Simulation summary

- InNSc₂ (R3̄m): SCAN+rVV10 density of states within about 0.4 eV of the Fermi level 0.464 states/eV per atom